Calculations on Al4GaN5 (Immm) (+3% uniaxial deformation along [010]) with TM yield a computed band gap of 3.09 eV. With GGA-PBEsol, we obtain for RuNa2Cl6 (R-3) (with the lattice vectors of Na2RuBr6) a computed band gap of 0.00 eV. With r²SCAN+D3(BJ), we obtain for gamma-Si3N4 (shear strain of +3.6% between the [001] and [110] directions) a computed band gap of 3.61 eV. When unstrained Si3N4 (γ, spinel, Fd-3m) is measured, the band gap is 5.05 eV (direct). With HSE, we obtain for K2Na2Cd4Bi3As (I4mm) a computed band gap of 0.00 eV. With r²SCAN, we obtain for TaGaBaO5 (C2/c) a computed band gap of 3.96 eV. With GGA-PBEsol, we obtain for Cd3LuY2 (P-3m1) a computed band gap of 0.00 eV. With HSE12s, we obtain for CaF2 (Fm-3m) (-0.75% uniaxial deformation along [111]) a computed band gap of 9.95 eV. When unstrained CaF2 (fluorite, Fm-3m) is measured, the band gap is 12.0 eV. With M08-SO, we obtain for Li3As (Fm-3m) a computed band gap of 4.09 eV.